DFT results

ωB97X-D3(BJ) predicts that the transition state of the gas-phase oxidative addition Ir(MeCp) + NH3 → IrH(MeCp)(NH2) (singlet-state reaction) has an absolute value of the imaginary frequency of 1272 1/cm and a sum of Hirshfeld atomic charges Σq over the fragment from reactant 1 of -0.06 e. HSE06 (relaxed in HSE06) gives the F_O defect in a-In-Ga-Zn-O with a cation ratio of In:Ga:Zn = 1:2:1 (E_F = E_CBM, chemical potentials from ½F₂ and ½O₂, O site with bonds of 1.99 Å to Zn, 2.16 and 2.23 Å to In and 2.18 Å to Ga before substitution) (remark: a learned potential made the glass; not checked against measurements; one site in one model; includes a lasting rearrangement of the glass) an E_f (q = -1) of -0.12 eV. CCSD(T)//PBE0-D3(BJ) gives the gas-phase reaction Be(NEtMe)2 → Be(NEtMe) + NEtMe (remark: not checked against measurements) a bond dissociation enthalpy at 298 K of 434.7 kJ mol⁻¹. HSE06 + one-dimensional multiphonon theory gives Ge on Ga's site next to interstitial H in wurtzite GaN (P63mc) (net spin 1 μB at charge +1 and 0 μB at charge 0, in a metastable form at charge +1) (remark: one charge is never the lowest (negative U); the pair isn't bound at some charges; such values missed their lab check badly, and real capture can be far faster) a direct NMP hole capture cross section, 150 K, charge state 0 of 7.8e-17 cm², a direct NMP hole capture cross section, 450 K, charge state 0 of 5.4e-17 cm², a nonradiative hole capture coefficient at 300 K, direct multiphonon emission, for a centre initially in charge state 0 of 6.1e-10 cm³/s and an E_a of the hole-capture cross-section σ_p(T) around 300 K (initial charge state q = 0) of -0.01 eV. LAK on r2SCAN geometries predicts that a Ga atom (bonded to 4 O; 2.96 Å from the defect) at interstitial H (charge -1; as H on metal; nearest metals Zn at 1.7 Å, Zn at 1.7 Å, Zn at 2.9 Å, Ga at 3.0 Å and Zn at 3.3 Å) in non-crystalline In–Ga–Zn oxide with [In]:[Ga]:[Zn] = 1:3:6 (remark: such values missed their lab check; a learned potential made the glass; usually not the lowest form at this charge; includes a lasting rearrangement of the glass) has a nuclear quadrupole coupling constant C_Q of ⁷¹Ga of -12.6 MHz. RPBE//rev-vdW-DF2 predicts that the dissociation of adsorbed CH₃C(O)NC into adsorbed CH₂C(O)NC and H on Ru(10-15) (remark: not checked against measurements) has a ΔE_r (each adsorbed species calculated separately) of -0.08 eV. rev-vdW-DF2 predicts that solid Pb(Me)4 (molecular crystal, space group Pa-3, 8 formula units per primitive cell) (remark: the crystal has an imaginary mode) has a ρ_calc of 2.565 g/cc and a lattice constant of 11.145 Å. HSE06 gives N on C's site in C (Fd-3m) (charge 0, spin 1/2, about C3v symmetry, nucleus: C with 3 C at 1.48 Å, with the most spin) an isotropic HFCC for ¹³C of 197 MHz, a ¹³C anisotropic hyperfine parameter b (A∥ = a + 2b) of 68.6 MHz, a site spin magnetisation (Voronoi-cell integration) of 0.579 electrons, a PAW-sphere s spin population of the atom of 0.039 electrons and a site-projected net spin of p character (PAW sphere) of 0.375 electrons.